Simulation summary

GGA-PBEsol gives a (101)-oriented L1₀-ordered AuAg surface (slab thickness = 12.0 Å) a density of states within about 0.2 eV of the Fermi energy of 0.294 states/eV per atom.
DFT-LDA gives CuAl5 [P2/m] a density of states within about 0.2 eV of the Fermi energy of 0.388 states/eV per atom.
GGA-PBEsol predicts that a (110)-oriented cubic MnAu2Al surface [Fm-3m, cubic] (slab thickness = 4.4 Å) has a density of states within about 0.2 eV of the Fermi energy of 0.477 states/eV per atom, a spin polarization ratio near the Fermi energy of -15.58 % and a maximum site-projected spin moment of 3.952 μ_B.
DFT-LDA gives a (001)-oriented C49-titanium disilicide surface (slab thickness = 5.4 Å) (remark: doubtful) a density of states within about 0.2 eV of the Fermi energy of 0.489 states/eV per atom.
DFT-LDA predicts that tetragonal CuSnO2 [P4mm, tetragonal] has a density of states within about 0.2 eV of the Fermi energy of 0.479 states/eV per atom and a ⟨vF⟩ of 3.091 10⁵ m/s.
r²SCAN predicts that a (100)-oriented orthorhombic La3Sc surface [Imm2, orthorhombic] (slab thickness = 7.2 Å) has a density of states within about 0.2 eV of the Fermi energy of 1.511 states/eV per atom.
DFT-LDA gives a (001) film of HfTa2Ge2Si4 (thickness ≈ 13 Å, indices referred to the ordered cell) a density of states within about 0.2 eV of the Fermi energy of 0.500 states/eV per atom.
r²SCAN predicts that a (11-20)-oriented trigonal GeSi4C surface [P3m1, trigonal] (slab thickness = 5.5 Å) has a density of states within about 0.2 eV of the Fermi energy of 0.283 states/eV per atom.
WC predicts that trigonal CV2 [P-3m1, trigonal] has a density of states within about 0.2 eV of the Fermi energy of 0.529 states/eV per atom and a ⟨vF⟩ of 2.234 10⁵ m/s.
DFT-LDA gives trigonal ordered PtSe1.5Te0.5 [P3m1, trigonal] a density of states within about 0.2 eV of the Fermi energy of 0.309 states/eV per atom.
r²SCAN predicts that a (11-20) film of HfWC (~8 Å thick) has a density of states within about 0.2 eV of the Fermi energy of 0.626 states/eV per atom.
r²SCAN predicts that a (001)-oriented orthorhombic CaGe surface [Cmcm, orthorhombic] (slab thickness = 15.7 Å) has a density of states within about 0.2 eV of the Fermi energy of 0.177 states/eV per atom.